First-principles data

DFT-r2SCAN predicts that RhCoAs [F-43m, no. 216] has an As 4p orbital occupancy per atom of 3.6 and an occupied As 4p band center relative to the Fermi level of -5.30 eV.
r²SCAN+rVV10 shifted to the HSE06 gap predicts that C5H8N2O5 [P-1, no. 2] has a threshold energy for direct absorption of 1 per micrometer of 5.97 eV, a calculated offset of the absorption onset above the band gap of 0.03 eV, a threshold energy for direct absorption of 10 per micrometer of 7.27 eV, a direct-transition absorption coefficient α(589 nm) of 0.00 per μm and a theoretical maximum power conversion efficiency of a 0.5 μm thick solar cell from direct absorption of 0.0 %.
r²SCAN+rVV10 predicts that C17H9F4N [P-1] has an electron density-of-states effective mass of 10 m_0, a Nc at 300 K of 8.4e+20 cm^-3, a ΔE to next CB of 0.00 eV, an effective mass of a hole (m*h) of 4.8 m_0, a DOS effective mass m*_DOS (holes) of 6.3 m_0 and an effective density of states for holes at T = 300 K of 3.9e+20 cm^-3.
DFT-r2SCAN predicts that ZnCu3Ba2 [Fmmm, no. 69] has a mean Bader charge on barium atoms of 1.16 e, a mean Bader charge on copper atoms of -0.63 e and a mean Bader charge on zinc atoms of -0.44 e.